PBEsol on HSE06 geometries run on h-BN, complex of the B vacancy and a Be-on-B substitution, at the measured lattice, charge -1, spin 1/2, about C1 symmetry, nucleus: N with 3 B at 1.43 to 1.44 Å, 2.39 Å from the atom with the most spin finished: ¹⁴N Fermi contact hyperfine constant = 11.5 MHz, nitrogen-14 anisotropic hyperfine parameter (A∥ − a)/2 = 2.94 MHz, quadrupolar coupling constant C_Q for nitrogen-14 = -0.26 MHz, site spin magnetisation (Voronoi-cell integration) = 0.046 electrons
r²SCAN on HSE06 geometries run on wurtzite AlN (P63mc), O on N's site next to S on N's site, charge +1, spin 1/2, about C1 symmetry, nucleus: N with 4 Al at 1.86 to 1.90 Å, 1.86 Å from the atom with the most spin (remark: this charge is never the stable one; in a test radical the isotropic part was over 25% off the all-electron value) finished: ¹⁴N Fermi contact hyperfine constant = 29.4 MHz, nitrogen-14 anisotropic hyperfine parameter (A∥ − a)/2 = 2.49 MHz
PBEsol on HSE06 geometries run on GaN, complex of a Li-on-Ga substitution and a Ge-on-Ga substitution, charge 0, spin 1/2, about Cs symmetry, nucleus: N with 3 Ga at 1.94 Å, with the most spin finished: ¹⁴N Fermi contact hyperfine constant = 16.6 MHz, nitrogen-14 anisotropic hyperfine parameter (A∥ − a)/2 = 24.6 MHz, quadrupolar coupling constant C_Q for nitrogen-14 = 2.11 MHz, site spin magnetisation (Voronoi-cell integration) = 0.534 electrons